Simulation summary

| Compound | Space group | Method | Result |
|---|---|---|---|
| CoMnFeS4 | P4122, No. 91 | HSE06 | theoretical band gap 0.00 eV |
| Rb2Ni3S4 | Fmmm, No. 69 | r²SCAN | field gradient Vzz (Rb) -3.25 ×10²¹ V/m²; field gradient's asymmetry (Rb) 0.15; quadrupole coupling size (Rb) 10.5 MHz; highest NQR line (Rb) 5.26 MHz; field gradient Vzz (S) -2.12 ×10²¹ V/m²; field gradient's asymmetry (S) 0.23 |
| Ti4InSnN2 | P-6m2 | r²SCAN | absorption of a small sphere in water (400 to 700 nm) 15 μm²/μm³; absorption of a small sphere in water (700 to 1350 nm) 5.7 μm²/μm³ |
| Ca2Pt4AuSi3 | P-4m2, No. 115 | r²SCAN | states at Fermi level with spin-orbit coupling 0.51 per eV per atom |
| LiUCl6 | C2, No. 5 | HSE06 | theoretical least direct gap 3.56 eV |
| Sc2OsRh | Fm-3m, No. 225 | r²SCAN | wavelength (dip in reflectance) 550 nm; reflectance (dip in reflectance) 34 % |
| La3As2O7Cl | P42/mnm | r²SCAN | electron mass (in the ab plane) 0.98 m_e; electron mass (along c) 1.9 m_e |
| PtAg4Au | P4/mmm, No. 123 | r²SCAN | mean Bader charge (Pt) -0.31 e; mean Bader charge (Ag) 0.13 e; mean Bader charge (Au) -0.22 e |
| Bi11Sb | Cm, No. 8 | r2SCAN+rVV10 | bulk modulus 35 GPa |
| VPd5Pt4 | C2/m, No. 12 | r²SCAN | largest spin moment within a sphere 1.17 μB |
| RaNiF4 | Cmc21, No. 36 | r2SCAN+U | mean spins with what they induce (Ni) 2 μB |
| KGd2CuS4 | Cmcm, No. 63 | r²SCAN | bulk modulus 56 GPa |